With r2SCAN meta-GGA, we obtain for La5Zn4Ga in P4/mmm a principal EFG component V_zz at the Ga site of -3.27 ×10²¹ V/m², an asymmetry parameter of the electric field gradient at Ga of 0.00, a magnitude of the Ga quadrupole coupling constant of 13.5 MHz and a position of the highest-frequency peak in the gallium NQR spectrum of 6.75 MHz.